First-principles data

MACE-MPA-0 (machine-learned potential) run on ZrPtNi2Si4 in Pm finished: softest optical mode frequency at q = 0 (negative if unstable) = 83.21 cm^-1
DFT-r2SCAN run on silver indium telluride in #160, -2.4% biaxial strain in the (11-20) plane finished: density of electronic states g(E) within roughly 0.2 eV on either side of the Fermi level = 0.386 states/eV per atom, average vF = 6.618 10⁵ m/s
DFT-PBEsol run on Sn2SiGeSe8 in #2 finished: longest center-to-vertex distance in the Se coordination polyhedron = 3.013 Å
DFT-r2SCAN run on GeCrTe3, sheet, +1% biaxial strain in its plane finished: CBM depth below vacuum = 4.55 eV
PET-OMAD-S (machine-learned potential) run on WTiO5 in #107, at 8 GPa finished: atomic volume = 16.3 Å3/atom
DFT-PBEsol run on cubic barium stannate in #221 finished: θD from the mean sound velocity = 502.4 K; vs measured: Debye temperature = 522 K (cubic, ceramic, from elastic constants, about 95% dense, ultrasonic pulse-echo)
PBE+D3(BJ) run on WMoS4 in P-6m2, +1.5% biaxial strain in the (0001) plane finished: strain energy per atom = 6.927 meV per atom, average in-plane stress (tensile positive) = 4.153 GPa
HSEsol run on tetragonal TlS in I4/mcm, at 2 GPa finished: calculated Eg (direct) = 1.320 eV; vs measured: TlS (TlS II, α-NaFeO2 type, R-3m): optical gap = 1.0 eV (298 K, metastable high-pressure phase, measured at ambient pressure; approximate, ±0.1 eV, optical absorption)